First-principles data

compound  case  functional  remark  initial-state O 1s core-level binding energy shift relative to the O average in the defect-free film [eV]  change in the atom's initial-state O 1s binding energy on introducing the defect [eV]
InGaZnO₄ in the amorphous phase  O atom (bonded to 2 In and 1 Ga; 3.35 Å from the defect) at an O vacancy (charge +2; the missing O was bonded to 2 In and 1 Zn; nearest metals In at 1.9 Å, In at 2.3 Å, Zn at 2.4 Å, Ga at 3.4 Å and Ga at 3.5 Å)  r²SCAN  not checked against measurements; a learned potential made the glass; includes a lasting rearrangement of the glass; without the cell's charged background, about 0.2 eV higher per unit of positive charge; with the core hole its sign may differ  0.03  -0.04